Simulation summary

TiNbRu4Al2 (P4/mmm) | PET-OMAD-S (machine-learned potential) | cell volume per atom 14.0 Å³ per atom
ordered InAs0.75Sb0.25 (R3m) | DFT-LDA | cell volume per atom 29.1 Å³ per atom
Pb2CdS2Se (Cm) | mBEEF | cell volume per atom 28.5 Å³ per atom
NaK2Cl3 (I4/mmm) | PET-MAD-S 1.6 (machine-learned potential) | cell volume per atom 28.3 Å³ per atom